First-principles data

At the detailed balance with unit sticking on RPBE//rev-vdW-DF2 level, Mo(111) with adsorbed MoO₂I₂ (remark: the same calculation in rev-vdW-DF2 missed its lab check on binding energies; a bond is so stretched that an adsorbate may be little more than its pieces; some starts fell apart, so it may be short-lived) shows a log10(kd/s⁻¹) for desorption at 200 °C of -36.9, a log10(kd/s⁻¹) for desorption at 300 °C of -27.3 and a log10(kd/s⁻¹) for desorption at 400 °C of -20.6.
According to detailed balance with unit sticking on RPBE//rev-vdW-DF2, C2H2 adsorbed on Si-terminated MnP-type RhSi(011) (axes b < a < c) (remark: the same calculation in rev-vdW-DF2 missed its lab check on binding energies) has a log10(kd/s⁻¹) for desorption at 200 °C of 0.8, a log10(kd/s⁻¹) for desorption at 300 °C of 3.7 and a log10(kd/s⁻¹) for desorption at 400 °C of 5.7.
According to detailed balance with unit sticking on r2SCAN+rVV10//rev-vdW-DF2, SiCl3OH adsorbed on Si-terminated hexagonal MoSi2(10-11) (remark: the same calculation in rev-vdW-DF2 missed its lab check on binding energies) has a log10(kd/s⁻¹) for desorption at 200 °C of 11.3, a log10(kd/s⁻¹) for desorption at 300 °C of 12.1 and a log10(kd/s⁻¹) for desorption at 400 °C of 12.7.
According to detailed balance with unit sticking on RPBE//rev-vdW-DF2, Rh(111) with adsorbed CH₃NH₂ (remark: the same calculation in rev-vdW-DF2 missed its lab check on binding energies) has a log10(kd/s⁻¹) for desorption at 200 °C of 11.2, a log10(kd/s⁻¹) for desorption at 300 °C of 12.1 and a log10(kd/s⁻¹) for desorption at 400 °C of 12.7.
According to detailed balance with unit sticking on optB88-vdW//rev-vdW-DF2, HCN/RhAl(110) with mixed Al/Rh termination (remark: the same calculation in rev-vdW-DF2 missed its lab check on binding energies) has a log10(kd/s⁻¹) for desorption at 200 °C of 4.3, a log10(kd/s⁻¹) for desorption at 300 °C of 6.5 and a log10(kd/s⁻¹) for desorption at 400 °C of 8.0.
According to detailed balance with unit sticking on optB88-vdW//rev-vdW-DF2, adsorbed SiH₄ on Sc–Si-terminated ScSi(010) (lattice constants ordered c < a < b) (remark: the same calculation in rev-vdW-DF2 missed its lab check on binding energies) has a log10(kd/s⁻¹) for desorption at 200 °C of 3.7, a log10(kd/s⁻¹) for desorption at 300 °C of 5.8 and a log10(kd/s⁻¹) for desorption at 400 °C of 7.2.
According to detailed balance with unit sticking on r2SCAN+rVV10//rev-vdW-DF2, SiCl₂F₂ on Ni-terminated δ-Ni₂Si(100), indexed with b < a < c (remark: the same calculation in rev-vdW-DF2 missed its lab check on binding energies) has a log10(kd/s⁻¹) for desorption at 200 °C of 7.0, a log10(kd/s⁻¹) for desorption at 300 °C of 8.6 and a log10(kd/s⁻¹) for desorption at 400 °C of 9.7.
At the detailed balance with unit sticking on rev-vdW-DF2 level, surface-bound SiCl₃OH on silicon-terminated Mo₅Si₃(110) (remark: this method missed its lab check on binding energies) shows a log10(kd/s⁻¹) for desorption at 200 °C of 12.1, a log10(kd/s⁻¹) for desorption at 300 °C of 12.9 and a log10(kd/s⁻¹) for desorption at 400 °C of 13.4.
According to detailed balance with unit sticking on RPBE//rev-vdW-DF2, Zn(N(CH3)2)(C2H5) adsorbed on W(110) (remark: the same calculation in rev-vdW-DF2 missed its lab check on binding energies; some starts fell apart, so it may be short-lived) has a log10(kd/s⁻¹) for desorption at 200 °C of 3.8, a log10(kd/s⁻¹) for desorption at 300 °C of 6.2 and a log10(kd/s⁻¹) for desorption at 400 °C of 7.9.
At the detailed balance with unit sticking on r2SCAN+rVV10//rev-vdW-DF2 level, surface-bound SiI₃CH₃ on silicon-terminated Mo₃Si(110) (remark: the same calculation in rev-vdW-DF2 missed its lab check on binding energies) shows a log10(kd/s⁻¹) for desorption at 200 °C of -4.1, a log10(kd/s⁻¹) for desorption at 300 °C of -0.4 and a log10(kd/s⁻¹) for desorption at 400 °C of 2.2.
According to detailed balance with unit sticking on r2SCAN+rVV10//rev-vdW-DF2, the chlorine adatom on the HfSi (210) facet terminated by Si (axis convention b < c < a) (remark: the same calculation in rev-vdW-DF2 missed its lab check on binding energies) has a log10(kd/s⁻¹) for desorption at 200 °C of -29.2, a log10(kd/s⁻¹) for desorption at 300 °C of -21.7 and a log10(kd/s⁻¹) for desorption at 400 °C of -16.4.
At the detailed balance with unit sticking on optB88-vdW//rev-vdW-DF2 level, Ti(C₆H₆)₂ on Si-terminated C54-TiSi₂(111) (remark: the same calculation in rev-vdW-DF2 missed its lab check on binding energies) shows a log10(kd/s⁻¹) for desorption at 200 °C of 6.0, a log10(kd/s⁻¹) for desorption at 300 °C of 7.9 and a log10(kd/s⁻¹) for desorption at 400 °C of 9.2.